compound; system; method; remark; ⁷¹Ga quadrupolar coupling constant C_Q [MHz]; asymmetry ηQ of the quadrupole coupling tensor
amorphous InGaZnO4 of low density (5.24 g/cm³); "Ga atom (neighbours O at 1.80, 1.86 and 1.88 Å; H at 1.65 Å; nearest metal Zn at 2.99 Å; 1.65 Å from the defect) at an O vacancy holding one H (charge +1; as H on metal; the missing O was bonded to 2 Ga and 1 Zn; nearest metals Ga at 1.7 Å, Ga at 1.8 Å, Zn at 3.4 Å, Ga at 3.9 Å and In at 3.9 Å)"; LAK on r2SCAN geometries; "such values missed their lab check; a learned potential made the glass"; 13.8; 0.73